* ceria (CeO₂) [Fm3̄m, no. 225], B_Ce center: r2SCAN with HSE06 band edges (remark: this method missed its lab check) highest stable charge state 3 e, lowest stable charge state q -1 e
* AlSb [F-43m], Fe on Al's site: HSE06 hybrid DFT nearest-neighbor Fe-Sb distance (charge state 0) 2.64 Å, distance of the Fe atom from the lattice site, charge 0 0.04 Å, nearest-neighbor Fe-Sb distance (charge state -1) 2.65 Å, distance of the Fe atom from the lattice site, charge -1 0.05 Å
* anatase-type TiO₂ with Zr occupying 1 of the Ti sites in 8 formula units, P1 phase, (001) film, biaxial strain of -2%: DD-PBE0 on r2SCAN+rVV10 geometries (remark: not checked against measurements) theoretical VBM–CBM gap 3.81 eV
* gas-phase dissociative electron attachment e⁻ + HNsBu2 → CH3CHNHCH(CH3)CH2CH3 + C2H5⁻, parent molecule: di-sec-butylamine: B2GP-PLYP-D3(BJ)//ωB97X-D3(BJ) (remark: not checked against measurements) Eth (thermochemical, 0 K) 3.57 eV